Calculated properties

According to PET-OMAD-S (machine-learned potential), Ba₄Zn [#139] has a single-crystal elastic constant C44 of 9.60 GPa, a Hill-averaged Poisson ratio of 0.168, a vL (polycrystal) of 2.223 km s⁻¹, an isotropic aggregate VS of 1.404 km s⁻¹ and a Debye temperature from elastic constants of 127.5 K.
At the DFT (PBEsol) level, TaRhRuCu [#216] shows a single-crystal elastic constant C44 of 125.0 GPa and a Hill-averaged Poisson ratio of 0.378.
At the PET-OMat-S (machine-learned potential) level, Zr₆CuP₂ [#189] shows a single-crystal elastic constant C44 of 67.02 GPa, a Hill-averaged Poisson ratio of 0.306, a vL (polycrystal) of 5.497 km s⁻¹, an isotropic aggregate VS of 2.907 km s⁻¹ and a Debye temperature from elastic constants of 363.1 K.
At the MACE-MPA-0 (machine-learned potential) level, LiAgSO₄ [#82] shows a single-crystal elastic constant C44 of 11.15 GPa, a Hill-averaged Poisson ratio of 0.381, a vL (polycrystal) of 4.003 km s⁻¹, an isotropic aggregate VS of 1.758 km s⁻¹ and a Debye temperature from elastic constants of 240.6 K.
At the MACE-MPA-0 (machine-learned potential) level, Mn5Ni [P-62m] shows a single-crystal elastic constant C44 of 44.03 GPa, a Hill-averaged Poisson ratio of 0.278, a vL (polycrystal) of 5.095 km s⁻¹, an isotropic aggregate VS of 2.825 km s⁻¹ and a Debye temperature from elastic constants of 419.8 K.
At the PET-OMAD-S (machine-learned potential) level, AgCuSc₂S₄ [#121] shows a single-crystal elastic constant C44 of 13.76 GPa, a highest Gamma-point phonon wavenumber of the calculated cell of 348.4 1/cm, a Hill-averaged Poisson ratio of 0.418, a vL (polycrystal) of 4.813 km s⁻¹, an isotropic aggregate VS of 1.809 km s⁻¹ and a Debye temperature from elastic constants of 219.6 K.
At the PET-OMat-S (machine-learned potential) level, Ni₆SiAs [#123] shows a single-crystal elastic constant C44 of 97.47 GPa, a Hill-averaged Poisson ratio of 0.310, a vL (polycrystal) of 6.130 km s⁻¹, an isotropic aggregate VS of 3.219 km s⁻¹ and a Debye temperature from elastic constants of 480.7 K.
According to PET-OMat-S (machine-learned potential), Ba2CuAu [R3m] has a single-crystal elastic constant C44 of 3.01 GPa, a Hill-averaged Poisson ratio of 0.225, a vL (polycrystal) of 1.817 km s⁻¹, an isotropic aggregate VS of 1.082 km s⁻¹ and a Debye temperature from elastic constants of 104.5 K.
At the PET-MAD-S 1.6 (machine-learned potential) level, CaHfV2O8 [I-4m2] shows a single-crystal elastic constant C44 of 52.62 GPa, a Hill-averaged Poisson ratio of 0.321, a vL (polycrystal) of 6.808 km s⁻¹, an isotropic aggregate VS of 3.499 km s⁻¹ and a Debye temperature from elastic constants of 503.4 K.
At the PET-OMat-S (machine-learned potential) level, ScPd₂Ag [#123] shows a single-crystal elastic constant C44 of 67.89 GPa, a Hill-averaged Poisson ratio of 0.322, a vL (polycrystal) of 4.628 km s⁻¹, an isotropic aggregate VS of 2.374 km s⁻¹ and a Debye temperature from elastic constants of 309.8 K.
At the DFT (PBEsol) level, Cu₂InGaTe₄ [#121] shows a single-crystal elastic constant C44 of 31.48 GPa, a Hill-averaged Poisson ratio of 0.312, a vL (polycrystal) of 3.723 km s⁻¹, an isotropic aggregate VS of 1.945 km s⁻¹ and a Debye temperature from elastic constants of 213.0 K.
At the PET-OMat-S (machine-learned potential) level, FeAg2Cu [P4/mmm] shows a single-crystal elastic constant C44 of 54.22 GPa, a Hill-averaged Poisson ratio of 0.350, a vL (polycrystal) of 4.154 km s⁻¹, an isotropic aggregate VS of 1.993 km s⁻¹ and a Debye temperature from elastic constants of 271.0 K.
According to PET-OMat-S (machine-learned potential), HfAlC₂ [#123] has a single-crystal elastic constant C44 of 106.2 GPa, a Hill-averaged Poisson ratio of 0.248, a vL (polycrystal) of 6.583 km s⁻¹, an isotropic aggregate VS of 3.811 km s⁻¹ and a Debye temperature from elastic constants of 558.6 K.
According to PET-MAD-S 1.6 (machine-learned potential), Fr₅HBr₄ [#87] has a single-crystal elastic constant C44 of 0.89 GPa, a Hill-averaged Poisson ratio of 0.373, a vL (polycrystal) of 1.562 km s⁻¹, an isotropic aggregate VS of 0.704 km s⁻¹ and a Debye temperature from elastic constants of 65.60 K.
At the PET-MAD-S 1.6 (machine-learned potential) level, BaZnGa2Al [I-4m2] shows a single-crystal elastic constant C44 of 50.13 GPa, a Hill-averaged Poisson ratio of 0.206, a vL (polycrystal) of 4.272 km s⁻¹, an isotropic aggregate VS of 2.600 km s⁻¹ and a Debye temperature from elastic constants of 304.4 K.
At the PET-MAD-S 1.6 (machine-learned potential) level, TaHfW₄Mo₂ [#115] shows a single-crystal elastic constant C44 of 96.05 GPa, a Hill-averaged Poisson ratio of 0.294, a vL (polycrystal) of 4.487 km s⁻¹, an isotropic aggregate VS of 2.424 km s⁻¹ and a Debye temperature from elastic constants of 315.8 K.
At the PET-OMat-S (machine-learned potential) level, Mg3Rh2PtIn3 [P-62m] shows a single-crystal elastic constant C44 of 40.15 GPa, a Hill-averaged Poisson ratio of 0.333, a vL (polycrystal) of 4.054 km s⁻¹, an isotropic aggregate VS of 2.030 km s⁻¹ and a Debye temperature from elastic constants of 257.0 K.
At the PET-MAD-S 1.6 (machine-learned potential) level, Cd₂Zn₃Se₂Te₃ [#160] shows a single-crystal elastic constant C44 of 17.34 GPa, a Hill-averaged Poisson ratio of 0.309, a vL (polycrystal) of 3.613 km s⁻¹, an isotropic aggregate VS of 1.900 km s⁻¹ and a Debye temperature from elastic constants of 206.7 K.
At the PET-OMAD-S (machine-learned potential) level, Y₂Pt₃PdZn₂ [#156] shows a single-crystal elastic constant C44 of 39.90 GPa, a Hill-averaged Poisson ratio of 0.346, a vL (polycrystal) of 3.981 km s⁻¹, an isotropic aggregate VS of 1.933 km s⁻¹ and a Debye temperature from elastic constants of 246.1 K.
At the DFT (PBEsol) level, HgMg₃Se₄ [#215] shows a single-crystal elastic constant C44 of 21.44 GPa, a Hill-averaged Poisson ratio of 0.362, a vL (polycrystal) of 3.847 km s⁻¹, an isotropic aggregate VS of 1.788 km s⁻¹ and a Debye temperature from elastic constants of 200.4 K.
According to PET-OMat-S (machine-learned potential), Ni₂CuIn [#119] has a single-crystal elastic constant C44 of 61.11 GPa, a Hill-averaged Poisson ratio of 0.374, a vL (polycrystal) of 4.551 km s⁻¹, an isotropic aggregate VS of 2.039 km s⁻¹ and a Debye temperature from elastic constants of 288.7 K.
At the MACE-MPA-0 (machine-learned potential) level, Sr₃Sc₂O₅Se [#123] shows a single-crystal elastic constant C44 of 22.21 GPa, a Hill-averaged Poisson ratio of 0.314, a vL (polycrystal) of 5.546 km s⁻¹, an isotropic aggregate VS of 2.889 km s⁻¹ and a Debye temperature from elastic constants of 374.9 K.
At the MACE-MPA-0 (machine-learned potential) level, Ga₇PBi₆ [#119] shows a single-crystal elastic constant C44 of 24.44 GPa, a Hill-averaged Poisson ratio of 0.335, a vL (polycrystal) of 3.141 km s⁻¹, an isotropic aggregate VS of 1.565 km s⁻¹ and a Debye temperature from elastic constants of 167.0 K.
According to DFT (PBEsol), CuTlSe₂ [#122] has a single-crystal elastic constant C44 of 27.26 GPa, a highest Gamma-point phonon wavenumber of the calculated cell of 202.8 1/cm, a Hill-averaged Poisson ratio of 0.349, a vL (polycrystal) of 3.409 km s⁻¹, an isotropic aggregate VS of 1.639 km s⁻¹ and a Debye temperature from elastic constants of 187.2 K.
At the DFT (PBEsol) level, HfPdGe [#216] shows a single-crystal elastic constant C44 of 78.75 GPa, a Hill-averaged Poisson ratio of 0.324, a vL (polycrystal) of 4.651 km s⁻¹, an isotropic aggregate VS of 2.373 km s⁻¹ and a Debye temperature from elastic constants of 298.4 K.
At the MACE-MPA-0 (machine-learned potential) level, PbCaS₂ [#166] shows a single-crystal elastic constant C44 of 41.50 GPa, a Hill-averaged Poisson ratio of 0.252, a vL (polycrystal) of 4.363 km s⁻¹, an isotropic aggregate VS of 2.514 km s⁻¹ and a Debye temperature from elastic constants of 282.9 K.
At the MACE-MPA-0 (machine-learned potential) level, IrNiGe4 [P4/mmm] shows a single-crystal elastic constant C44 of 29.72 GPa, a Hill-averaged Poisson ratio of 0.388, a vL (polycrystal) of 4.316 km s⁻¹, an isotropic aggregate VS of 1.845 km s⁻¹ and a Debye temperature from elastic constants of 242.2 K.
According to MACE-MPA-0 (machine-learned potential), NbNi4 [I4/m] has a single-crystal elastic constant C44 of 117.7 GPa, a Hill-averaged Poisson ratio of 0.322, a vL (polycrystal) of 5.994 km s⁻¹, an isotropic aggregate VS of 3.074 km s⁻¹ and a Debye temperature from elastic constants of 445.1 K.
According to PET-OMat-S (machine-learned potential), Li₃ScAs₂ [#164] has a single-crystal elastic constant C44 of 44.80 GPa, a Hill-averaged Poisson ratio of 0.189, a vL (polycrystal) of 5.567 km s⁻¹, an isotropic aggregate VS of 3.447 km s⁻¹ and a Debye temperature from elastic constants of 447.9 K.
At the MACE-MPA-0 (machine-learned potential) level, RhCu₂In [#119] shows a single-crystal elastic constant C44 of 62.18 GPa, a Hill-averaged Poisson ratio of 0.355, a vL (polycrystal) of 4.320 km s⁻¹, an isotropic aggregate VS of 2.047 km s⁻¹ and a Debye temperature from elastic constants of 279.4 K.
At the DFT (PBEsol) level, LiHfPdGa [#216] shows a single-crystal elastic constant C44 of 102.3 GPa, a Hill-averaged Poisson ratio of 0.284, a vL (polycrystal) of 4.704 km s⁻¹, an isotropic aggregate VS of 2.584 km s⁻¹ and a Debye temperature from elastic constants of 346.6 K.
At the MACE-MPA-0 (machine-learned potential) level, PdCu₂Ga [#123] shows a single-crystal elastic constant C44 of 71.42 GPa, a Hill-averaged Poisson ratio of 0.342, a vL (polycrystal) of 4.681 km s⁻¹, an isotropic aggregate VS of 2.292 km s⁻¹ and a Debye temperature from elastic constants of 322.0 K.